When an O atom (of a hydroxyl; neighbours Zn at 1.92 Å (which has 4 O), In at 2.28 Å (6 O), In at 2.33 Å (5 O); H at 0.991 Å; 0.99 Å from the defect) at interstitial H (charge -1; as a hydroxyl; nearest metals Zn at 2.4 Å, Zn at 2.5 Å, In at 2.6 Å, In at 2.8 Å and In at 3.0 Å) in amorphous In-Ga-Zn oxide (In:Ga:Zn = 2:1:1) is calculated with HSE06 on r2SCAN geometries (remark: such values missed their lab check; a learned potential made the glass; metals trap two of the electrons, and in HSE06 such forms are almost never as stable as charge +1), the ¹⁷O NMR quadrupolar coupling parameter C_Q is -4.15 MHz and the quadrupolar asymmetry parameter ηQ is 0.80.